Computed values

- Ca<sub>4</sub>TiN<sub>4</sub> in No. 2, titanium-site tantalum, 1 in 4: PBEsol (remark: doubtful) theoretical widest gap in the density of states around E<sub>F</sub> 1.457 eV
- (001)-oriented SrMg<sub>2</sub>Pt surface in No. 63, 4.1 Å film: PBEsol work function 3.21 eV
- Pd<sub>3</sub>Bi<sub>2</sub>S<sub>2</sub> in No. 12, palladium-site nickel (site 2 of 3), 1 in 12: r2SCAN unit-cell edge length a 11.83 Å, unit-cell parameter b 8.401 Å, c-axis lattice parameter 8.276 Å, average distance from the impurity site to the 2 nearest atoms 2.175 Å, atomic volume change ΔΩ/Ω<sub>0</sub> -1.010 %
- RuNi in No. 156: MS2 N(E) within ~0.4 eV of E<sub>F</sub> 1.204 states/eV per atom
- Ge2Si3C2 in Cm, neutral C-on-Ge antisite (site 1 of 4), 42-atom cell: rMS-RPBEl N(E) within ~0.4 eV of E<sub>F</sub> 0.114 states/eV per atom
- Ni<sub>5</sub>As in No. 12, arsenic-site antimony, 1 in 6: PET-OMat-S (machine-learned potential) substitution energy 0.56 eV
- ordered AlP<sub>0.6</sub>As<sub>0.2</sub>Sb<sub>0.2</sub> in No. 160: r2SCAN E<sub>form</sub> -0.57 eV atom⁻¹
- TaS4 in C2/c, Se substituting for S (site 4 of 4), 1 in 32: r2SCAN+D3(BJ)-ATM substitution energy 0.28 eV